{"compound": "c-BAs", "system": "Mg interstitial, charge state +2, free-carrier scattering neglected, defect concentration 1 × 10²⁰ cm⁻³", "method": "r²SCAN + T-matrix and Boltzmann transport", "remark": "this method missed its lab check on dopants that give free carriers", "κ_lat at 300 K with boundary scattering (L = 20 nm) [W m-1 K-1]": 17.3, "κ_lat at 300 K with boundary scattering (L = 100 nm) [W m-1 K-1]": 43.9, "κ_lat at 300 K with boundary scattering (L = 1000 nm) [W m-1 K-1]": 94.2}
{"compound": "Cl/Si(100)-(2×1) at one Cl per dimer atom", "system": "reaction Cl* + BuSH → SBu* + HCl (BuSH = butanethiol), 1.18 nm² surface unit cell", "method": "rev-vdW-DF2//r²SCAN+rVV10", "remark": "not checked against measurements", "ΔE, separated reactants → adsorbed products [eV]": 0.09, "ΔE, separated reactants → separated products [eV]": 0.08, "desorption energy E_des of the gas-phase product [eV]": -0.01}
{"compound": "gaseous benzotriazole", "system": "C atom (bonded to H and 2 C; C-C 1.38 to 1.41 Å; the lower in binding energy of 2 such), one molecule in free space", "method": "PBEsol ΔSCF on r²SCAN+rVV10 geometries", "EB(C 1s) (E_vac = 0, calibrated to one experimental line) [eV]": 290.57, "carbon 1s core-electron binding energy shift (ΔCEBE) from C bonded to 4 H in gaseous CH4 [eV]": -0.27}
{"compound": "the gas-phase dissociation AsH2Br → AsH2 + Br", "method": "PBE0-D3(BJ)//ωB97X-D3(BJ)", "remark": "not checked against measurements", "BDE at 0 K [eV]": 2.64}
{"compound": "the aqueous cleavage of the Ge-S bond of GeH2(OH)-SGeH3 (a cluster model of GeS2) by water", "system": "3 further explicit waters, in pure water, associative path", "method": "LC-ωPBE-D3(BJ)/SMD//B3LYP-D4", "remark": "this method missed its lab check; no saddle was found, so a constrained structure stands in for it", "ΔG(isolated reactants → transition state 2) for cleavage of the Ge–S bond at 25 °C [kJ/mol]": 97.0}
{"compound": "SiO2 (amorphous, 4.1 surface OH per nm²)", "system": "C atom (in a molecule with no bond to the surface; bonded to 3 H and C) of intact adsorbed SiMe3(OEt), surface coverage 0.69 nm⁻²", "method": "r²SCAN on r²SCAN+rVV10 geometries", "remark": "one small patch, and a learned potential made the glass; the surface is metastable, as it has a lower form", "initial-state Bader charge of C (no core hole) [e]": 0.05, "Bader charge on core-ionised C, counting the hole's positive charge [e]": -1.10, "Bader electron gain ΔN of the adsorbate in response to core ionization (overestimates the transferred charge)": 0.05}
{"compound": "zinc blende Si0.5Ge0.5", "system": "H interstitial, ordered alloy, total magnetic moment 1 μB for q = 0 and 0 μB for q = -1", "method": "r2SCAN", "remark": "one charge is never the lowest (negative U); depends on the cell's size; such values missed their lab check", "ħΩ (charge 0, 0/-1 configuration coordinate) [meV]": 17, "Franck–Condon energy EFC in final charge state -1, from the ground-state geometry of initial charge state 0 [eV]": 0.08, "Huang–Rhys factor in charge state -1, starting from the geometry of charge state 0": 4.4, "ħΩ (charge -1, 0/-1 configuration coordinate) [meV]": 19, "FWHM at 0 K of the luminescence from electron capture by a centre of charge 0 [eV]": 0.10}
{"compound": "aqueous conversion of [Pd(SO4)(H2O)3] (square planar, singlet, ligand bound by 1 sulfuryl O) to [Pd(SO4)(H2O)2] (square planar, singlet, ligand bound by 2 sulfuryl O)", "system": "balanced by liquid water; ligand, in any protonation state: sulfate", "method": "ωB97M-V/SMD//B3LYP-D4 with 12 explicit outer waters and a learned potential's vibrations", "remark": "not checked against measurements; unsure by about 10 kJ/mol", "Gibbs energy change under standard-state conditions at 25 °C [kJ/mol]": 37.0}
{"compound": "Al(CH3)2Cp adsorbed on Al-terminated θ-CuAl2(001)", "method": "RPBE//rev-vdW-DF2", "remark": "the same calculation in rev-vdW-DF2 missed its lab check", "formation energy (against Al(CH3)2Cp(g)) [eV]": 0.44, "formation energy E_f with respect to solid aluminum and gaseous CH4 and H2 [eV]": 8.25}
{"compound": "(111)-oriented CsCl-type NiAl surface ending in a layer of Al and carrying one O adatom per simulation cell", "system": "A = 128 Å² per surface cell", "method": "r²SCAN + Boltzmann transport", "remark": "this method missed its lab check on pure metals", "1 − p, with p the Fuchs specularity parameter (0 for specular reflection)": 0.798, "(ρ − ρ_bulk)·d per surface of a thick film [μΩ cm nm]": 12.60, "diffuse electron scattering cross section per defect [Å²]": 2.9, "Δ(ρt) relative to the clean surface, per defect per nm² [μΩ cm nm]": 0.46}
{"compound": "monoclinic HfO2(001)/amorphous SiO2 stack", "system": "O atom (bonded to 1 Si at 1.66 Å and 2 Hf at 2.16 to 2.35 Å; 3.1 Å from the defect's centre; 0.4 Å into the monoclinic HfO2 from the interface) at an O vacancy (charge +2; 1.8 Å into the monoclinic HfO2 from the interface) in a stack", "method": "r²SCAN ΔSCF on HSE06 geometries", "remark": "atoms' shifts narrowly missed their lab check; one small model of the interface; atoms move off their sites", "ΔBE of O 1s (reference: mean line inside monoclinic HfO2, defect absent) [eV]": 1.54}
{"compound": "TiN", "space_group": "Fm-3m", "system": "F_i migration", "method": "PBEsol + harmonic transition-state theory on rescaled r²SCAN geometries and vibrations", "remark": "not checked against measurements; most of the impurity would be trapped at vacancies, so a measured diffusivity would be lower", "log10 of the diffusion coefficient in m²/s at 100 °C": -21.7, "log10 of the diffusion coefficient in m²/s at 400 °C": -14.7, "log10 of the diffusion coefficient in m²/s at 800 °C": -11.4, "effective activation energy of diffusivity, −kB d(ln D)/d(1/T), at 400 °C [eV]": 1.17, "log10 of the diffusion pre-exponential factor D0 (m²/s) at 400 °C": -5.9}
{"compound": "amorphous In-Ga-Zn oxide (In:Ga:Zn = 2:3:1)", "system": "O atom (neighbours Ga at 1.82 Å (which has 3 O), Ga at 1.85 Å (4 O), Zn at 1.95 Å (4 O); 3.03 Å from the defect) at an O vacancy (charge +1; the missing O was bonded to 2 In and 2 Ga; nearest metals Ga at 1.9 Å, In at 2.3 Å, Ga at 2.5 Å, In at 2.8 Å and In at 3.6 Å)", "method": "r2SCAN", "remark": "a learned potential made the glass; it may ionize in a larger cell; this form is never the stable one in HSE06", "s-like net spin within the atom's PAW radius [electrons]": 0.004, "p-projected spin density integrated over the atomic PAW sphere [electrons]": 0.036}
{"compound": "clean (111) surface of copper", "system": "surface Cu atom (bonded to 9 Cu, and to Si of the adsorbate; level with the adsorbate-free surface's top heavy atom; Cu-Cu 2.48 to 2.56 Å, Cu-adsorbate Si 2.53 Å; one of 2 alike) beside reacted Si2H6 (split into 2 × SiH3 (on Cu)), surface coverage 1.14 nm⁻²", "method": "r²SCAN ΔSCF on r²SCAN+rVV10 geometries", "remark": "its lab check passed, but had no case like this; other products may be lower", "Cu 2p3/2 binding energy (referenced to the Fermi level, calibrated to one measured line) [eV]": 932.75, "copper 2p3/2 core-electron binding energy shift (ΔCEBE) from the same level in the substrate [eV]": -0.05, "Cu 2p3/2 initial-state shift vs. the substrate line [eV]": -0.18, "final-state component of the Cu 2p3/2 CLS (referenced to the substrate line) [eV]": 0.13}
{"compound": "bare W(110) surface versus an amorphous Si3N4 surface with 4.3 NH2 per nm² and 4.3 NH per nm²", "system": "initial uptake of tetrakis(dimethylamido)molybdenum after the inhibitor acetic acid (100 Pa; a layer with a one-molecule gap in each cell wherever it stays), precursor partial pressure 10 Pa", "method": "transition-state theory on r²SCAN+rVV10 (no better than guessing on published processes)", "remark": "this method missed its lab check on sticking probabilities; first steps on ideal surfaces, not a film's selectivity; one patch of a glass that a learned potential made; the reference surface relaxed to a lower form; the slab has a lower form; this approach missed its lab check on selectivity; uptake on Si3N4 may be too low; uptake on W(110) is rough", "log10(R_W(110)/R_Si3N4) for uptake at 150 °C": -11.4, "log10(R_W(110)/R_Si3N4) for uptake at 250 °C": -9.4, "log10(R_W(110)/R_Si3N4) for uptake at 350 °C": -8.1}
{"compound": "Co", "space_group": "Fm-3m", "system": "freestanding 0.46-nm-diameter nanowire oriented along the [110] direction, 4 atoms per period", "method": "RPBE on rescaled PBEsol geometries", "remark": "not checked against measurements", "per-atom excess energy E_exc vs. bulk (0 K) [eV/atom]": 1.294, "(E − E_bulk)/A at 0 K (A the nominal surface area) [J m-2]": 2.21}
{"compound": "hydroxylated bixbyite In2O3(111), with 3.4 bridging OH per nm², after replacing 3.4 OH per nm² by Cl", "system": "reaction OH(surface) + 1/2 Cl2(g) → Cl(surface) + 1/2 O2(g) + 1/2 H2(g), 1.78 nm² cell", "method": "HSE06//r²SCAN+rVV10", "remark": "not checked against measurements", "average reaction energy from zero to this coverage [eV]": 0.91}
{"compound": "gas-phase reaction CoBr2 + H2 → CoHBr + HBr", "method": "ωB97M-V//PBE0-D3(BJ)", "remark": "not checked against measurements; the saddle lies below the separated products; oxidative addition wasn't searched", "one-step activation enthalpy at 298 K relative to the separated reactants [kJ/mol]": 138.0, "ΔG‡ (298 K, 1 bar), one step, relative to separated reactants [kJ/mol]": 161, "ΔG‡ (500 K, 1 bar), one step, relative to separated reactants [kJ/mol]": 178, "ΔG‡ (700 K, 1 bar), one step, relative to separated reactants [kJ/mol]": 195}
{"compound": "gas-phase dissociative ionization e⁻ + GeMe2(iPr) → GeMe(iPr) + CH3⁺ + 2 e⁻", "method": "PBE0-D3(BJ)//ωB97X-D3(BJ)", "remark": "not checked against measurements", "thermodynamic threshold (T = 0 K) [eV]": 12.15}
{"compound": "gas-phase dissociation SiMe2(vinyl) → SiMe2 + C2H3", "method": "r²SCAN-D4//ωB97X-D3(BJ)", "remark": "not checked against measurements", "BDE at 0 K [eV]": 3.25}
{"compound": "amorphous-state AlOF", "system": "reaction Al(CH3)2* + F* + Al(CH3)3(g) → Al(CH3)3* + AlF(CH3)2(g) at a top Al atom (originally bonded to 4 F and 2 O), after surface restructuring, in a cell of 1.39 nm²", "method": "RPBE//r²SCAN+rVV10", "remark": "not checked against measurements; a state may be metastable; one site of one small amorphous model", "reaction energy of the ligand's uptake [eV]": 0.40}
{"compound": "short-circuited Pt(001)/KNbO3(001)/Pt(001) capacitor with a tetragonal P4mm film", "system": "17 cation planes thick, ending in NbO2, fcc Pt strained to fit the film, abrupt single-domain model, planes counted from the interface that the polarization points away from", "method": "r²SCAN+rVV10", "remark": "not checked against measurements", "layer-resolved out-of-plane cation–anion polar shift (cation layer 13) [angstrom]": 0.11, "layer-resolved out-of-plane cation–anion polar shift (cation layer 14) [angstrom]": 0.06, "layer-resolved out-of-plane cation–anion polar shift (cation layer 15) [angstrom]": 0.09, "layer-resolved out-of-plane cation–anion polar shift (cation layer 16) [angstrom]": 0.01, "layer-resolved out-of-plane cation–anion polar shift (cation layer 17) [angstrom]": 0.15}
{"compound": "a-In–Ga–Zn–O with cation ratio In:Ga:Zn = 3:1:2", "system": "O atom (bonded to 1 In and 2 Zn at 1.89 to 2.06 Å), defect-free quenched configuration #1", "method": "r²SCAN with semicore states", "remark": "such values missed their lab check; a learned potential made the glass", "C_Q(¹⁷O) [MHz]": 4.50}
{"compound": "alpha-Al2O3", "space_group": "R-3c", "system": "Al-site Ba", "method": "HSE06", "remark": "a lower state may be missing; not checked against measurements", "ZPL energy for electron capture by the 0 charge state [eV]": 6.38, "structural relaxation energy after a defect of charge 0 captures an electron [eV]": 1.10, "average phonon energy ⟨ħω⟩ for electron trapping at a defect of charge 0 [meV]": 85, "Huang–Rhys factor (lower bound) for electron capture in the 0 charge state": 12.9, "classical barrier for nonradiative electron capture in the 0 charge state [eV]": 6.33, "photoluminescence peak energy for radiative recombination of a conduction-band electron with the defect in charge state 0 [eV]": 5.28}